Calculated properties

α-cristobalite SiO2(101) slab bearing 4.9 single silanols (≡Si-OH) per square nanometer of surface, band of the Si-O stretch of O bonded to Si and Y (the lower in wavenumber of 2 such; one mode per cell) at the reacting site after the step Y-O-H* + HfCl4 → Y-O-HfCl3* + HCl (earlier: YCp3 binds at O-H and loses Cp as CpH, then H2O replaces the grafted group's Cp with OH, releasing CpH (twice)), in-plane cell area of 1.6 nm²
functional: r2SCAN+rVV10
remark: one OH had gained or lost an atom beforehand, which the equation doesn't show; the product may have lower forms
mean length of the stretching bonds: 1.584 Å
Cartesian force constant between the bond's two atoms (along the bond): 32.2 eV/Å²